Calculated properties

According to PBEsol+DMFT, Bi2Fe4SO8 (space group Pm, #6) (intermediate pair) (remark: not the ground state) has a largest persistent d-electron local moment in the paramagnet of 4.731 Bohr magnetons and a largest instantaneous d-shell moment m_inst of 4.756 Bohr magnetons.
According to PBEsol+DMFT, the (001) surface of TaRh2 (space group Pnma) (4.1 Å film) has a largest persistent d-electron local moment in the paramagnet of 0.069 Bohr magnetons, a largest instantaneous d-shell moment m_inst of 1.246 Bohr magnetons and a m*/m_band of 1.106.
According to PBEsol+DMFT, a niobium dopant on a platinum site in Sn3PtS7Te (space group R3m, #160) (1 in every 4 substituted) has a largest persistent d-electron local moment in the paramagnet of 0.641 Bohr magnetons and a largest instantaneous d-shell moment m_inst of 1.713 Bohr magnetons.
At the PBEsol+DMFT level, a neutral Ni-on-Mg antisite in MgNi9Sb2 (space group P4/mmm) (48-atom cell) shows a largest persistent d-electron local moment in the paramagnet of 0.425 Bohr magnetons and a largest instantaneous d-shell moment m_inst of 1.049 Bohr magnetons.
According to PBEsol+DMFT, serrabrancaite (H2MnPO5) (remark: not the ground state) has a largest persistent d-electron local moment in the paramagnet of 3.920 Bohr magnetons and a largest instantaneous d-shell moment m_inst of 3.993 Bohr magnetons.
According to PBEsol+DMFT, TiRuCoGe (space group F-43m) has a largest persistent d-electron local moment in the paramagnet of 0.616 Bohr magnetons and a largest instantaneous d-shell moment m_inst of 1.478 Bohr magnetons.
At the PBEsol+DMFT level, MnCo2CSn (space group P4/mmm) shows a largest persistent d-electron local moment in the paramagnet of 0.925 Bohr magnetons and a largest instantaneous d-shell moment m_inst of 2.123 Bohr magnetons.
According to PBEsol+DMFT, the (10-10) surface of Mo2CrRuN4 (space group P-3m1) (7.3 Å film) has a largest persistent d-electron local moment in the paramagnet of 1.713 Bohr magnetons, a largest instantaneous d-shell moment m_inst of 2.466 Bohr magnetons and a m*/m_band of 2.142.
According to PBEsol+DMFT, a (101)-oriented SrNi4Ga2 surface (space group I4/mcm, #140) (film 7.9 angstroms in thickness) has a largest persistent d-electron local moment in the paramagnet of 0.204 Bohr magnetons, a largest instantaneous d-shell moment m_inst of 0.982 Bohr magnetons and a m*/m_band of 1.456.
At the PBEsol+DMFT level, a silicon dopant on an aluminum site in TaRuCoAl (space group F-43m, #216) (1 in every 8 substituted) shows a largest persistent d-electron local moment in the paramagnet of 0.636 Bohr magnetons and a largest instantaneous d-shell moment m_inst of 1.503 Bohr magnetons.
At the PBEsol+DMFT level, a vanadium dopant on a chromium site (site 1 of 2) in Cr3Se4 (space group P-1, #2) (1 in every 12 substituted) shows a largest persistent d-electron local moment in the paramagnet of 3.850 Bohr magnetons and a largest instantaneous d-shell moment m_inst of 4.000 Bohr magnetons.
At the PBEsol+DMFT level, a (110) film of PtCuAl (about 8 Å thick, with Ni for the outermost Cu) shows a largest persistent d-electron local moment in the paramagnet of 0.341 Bohr magnetons, a largest instantaneous d-shell moment m_inst of 1.014 Bohr magnetons and a m*/m_band of 1.555.
At the PBEsol+DMFT level, a (001)-oriented FeNiSe4 surface (space group P21/c, #14) (film 11.5 angstroms in thickness) shows a largest persistent d-electron local moment in the paramagnet of 0.671 Bohr magnetons, a largest instantaneous d-shell moment m_inst of 1.811 Bohr magnetons and a m*/m_band of 1.556.
At the PBEsol+DMFT level, CaCoPdGe2 (space group I-4m2, #119) shows a largest persistent d-electron local moment in the paramagnet of 0.424 Bohr magnetons and a largest instantaneous d-shell moment m_inst of 1.458 Bohr magnetons.
According to PBEsol+DMFT, a (001)-oriented Fe2PdNi6 surface (space group C2/m, #12) (film 7.1 angstroms in thickness) has a largest persistent d-electron local moment in the paramagnet of 2.608 Bohr magnetons and a largest instantaneous d-shell moment m_inst of 2.793 Bohr magnetons.
According to PBEsol+DMFT, TiIn3 (space group I4/mmm, #139) has a largest persistent d-electron local moment in the paramagnet of 0.242 Bohr magnetons, a largest instantaneous d-shell moment m_inst of 1.720 Bohr magnetons and a m*/m_band of 1.225.